Simulation summary

According to rev-vdW-DF2, the Si<sub>2</sub>H<sub>6</sub>* + F* → SiH<sub>3</sub>SiH<sub>2</sub>* + HF* step on the (111) surface of Mo (remark: this method missed its lab check; the path may rise further; only an estimate, as no saddle converged; further bonds break past the saddle) has a transition-state energy relative to the separately adsorbed reactants of 0.09 eV.

According to scalar-relativistic r²SCAN, an isolated pair of neutral Cd and Cs atoms (lowest electronic state found) has an energy spacing of the two most stable electronic configurations identified at an interatomic distance of 1.8 Å of 0.85 eV, an energy spacing of the two most stable electronic configurations identified at an interatomic distance of 2 Å of 0.69 eV, an energy spacing of the two most stable electronic configurations identified at an interatomic distance of 2.2 Å of 0.55 eV, an energy spacing of the two most stable electronic configurations identified at an interatomic distance of 2.4 Å of 0.41 eV, an energy spacing of the two most stable electronic configurations identified at an interatomic distance of 2.6 Å of 0.27 eV and an energy spacing of the two most stable electronic configurations identified at an interatomic distance of 2.8 Å of 0.12 eV.

At the rev-vdW-DF2 level, the reaction Al(CH3CH(CH2)CH3)2(CH2CHCH2)* → Al(CH3CH(CH2)CH3)(CH2CHCH2)* + CH3CH(CH2)CH3* on Al/Rh-terminated RhAl(110) (remark: this method missed its lab check; no saddle was found on the path) shows a maximum energy along the proposed reaction path, relative to the gas-phase reactant of -2.45 eV.

According to r²SCAN+rVV10, SiH<sub>4</sub> on p(2×2)-O/Pt(111), 0.25 ML O in fcc hollows (associative (non-dissociative) adsorption at 0.94 nm⁻²) (remark: at best metastable, as a reacted form is lower in r2SCAN+rVV10) has a surface deformation energy of 0.00 eV, a distortion energy of the adsorbate, E<sub>dist</sub>,ads of 0.00 eV, an interaction energy of the deformed adsorbate and surface of -0.32 eV, a nonlocal correlation contribution to the adsorption energy (dispersion) of -0.21 eV, a ΔE<sub>ZPE</sub> on adsorption of 0.02 eV and a highest-frequency harmonic mode of the adsorbate of 2222 cm^-1.

At the transition-state theory on rev-vdW-DF2 on r²SCAN+rVV10 geometries level, one Ar atom on free-standing monolayer h-BN with a four-atom hole (one N and its three neighbours) whose 6 rim atoms each carry one H (remark: not checked against measurements; rough, by a factor of ten or more; no tunnelling) shows a log₁₀ of the per-pore translocation rate in s⁻¹ from gas at 25 °C and 1 bar of -22.6 and a log₁₀ of the per-pore translocation rate in s⁻¹ from gas at 400 °C and 1 bar of -6.7.

According to hybrid DFT (HSE06), a Si dangling bond (backed by two Si and one O) with added H near the interface of HfO2/nitrided SiO2 on Si(001) (0.4 Å deep in Si, interface 4, bottom Si(001)/SiO<sub>2</sub> interface) (remark: one site in one model) has a net spin magnetic moment in charge state 0 of 0.00 Bohr magnetons.

At the HSE06 (relaxed in HSE06) level, amorphous indium gallium oxide (1:1 In:Ga) with one O replaced by F (O site originally coordinated by Ga (1.83 Å) and two In (2.11, 2.16 Å), E<sub>F</sub> at the CBM, referenced to ½F<sub>2</sub> and ½O<sub>2</sub>) (remark: a learned potential made the glass; not checked against measurements; one site in one model) shows an E<sub>form</sub>, charge state +1 of -0.48 eV.

According to ωB97M-V//ωB97X-D3(BJ), gaseous PH2(SH) (name: (sulfanyl)phosphine) has a S(3p) character of the hole left by vertical ionisation of 90 %, a H(1s) character of the hole left by vertical ionisation of 8 % and a √⟨r²⟩ of the orbital emptied upon vertical ionization of 1.5 Å.